Calculated properties

Within LAK on r2SCAN geometries, a Ga atom (bonded to 5 O at 1.89 to 2.13 Å) in non-crystalline InGaZnO4 (quenched, defect-free, sample ID 5) (remark: such values missed their lab check; a learned potential made the glass) is found to have a nuclear quadrupole coupling constant C_Q of ⁷¹Ga of -19.9 MHz.